Computed values

Compound & Space group & Method & Real part of the dielectric function at 633 nm & Absorptive part ε$_{2}$ of the complex permittivity for 633 nm light \\
\hline
SnBa & No. 141 & r²SCAN & 7.9 & 15 \\
Rh$_{3}$CaSi$_{7}$ & No. 167 & r²SCAN & 8.6 & 18 \\
Al$_{2}$LaBa$_{2}$P$_{4}$ & No. 12 & r2SCAN+rVV10 & 9.7 & 3.1 \\
PtYAs & No. 194 & r²SCAN & 5.5 & 14 \\
Ti$_{4}$N$_{3}$ & No. 12 & r²SCAN & 0.14 & 20 \\
GaTa4Se8 & F-43m & r²SCAN & 11 & 9.1 \\
Ag$_{4}$RbBr$_{7}$ & No. 71 & r2SCAN+rVV10 & 0.10 & 0.98 \\
Al$_{3}$Pd$_{4}$MgSr$_{2}$ & No. 115 & r²SCAN & -12 & 9.9 \\
Ga$_{3}$Cu$_{4}$Mg$_{2}$ & No. 64 & r²SCAN & -15 & 18 \\
PdAuGa4 & I41/amd & r²SCAN & -10 & 13 \\
Al$_{3}$Zr$_{5}$Y & No. 193 & r²SCAN & 4.7 & 19 \\
RuMgLa$_{2}$ & No. 63 & r2SCAN+rVV10 & 0.09 & 22 \\
Ag$_{5}$Y$_{4}$Ca & No. 123 & r²SCAN & -4.4 & 5.4 \\
Rh$_{4}$La$_{2}$GeSi$_{3}$ & No. 115 & r²SCAN & -3.3 & 13 \\
Al$_{2}$GaV & No. 139 & r²SCAN & 22 & 26 \\
Cu$_{3}$BaGe$_{2}$ & No. 12 & r²SCAN & -2.4 & 16 \\
Al$_{2}$La$_{5}$ & No. 72 & r²SCAN & -8.7 & 26 \\
ThAs$_{2}$ & No. 62 & r²SCAN & 18 & 20 \\
TiAu4Zn5 & P4/mmm & r²SCAN & -9.7 & 18 \\
BiIn$_{2}$ & No. 139 & r2SCAN+rVV10 & -25 & 23 \\
Ta3SiN4 & Pm-3m & r²SCAN & -17 & 18 \\
Y$_{3}$BC$_{3}$ & No. 123 & r²SCAN & 5.8 & 7.3 \\
AgSr$_{2}$Si$_{3}$ & No. 69 & r²SCAN & 11 & 11 \\
Hf3TiPt4 & Pm & r²SCAN & 5.5 & 21 \\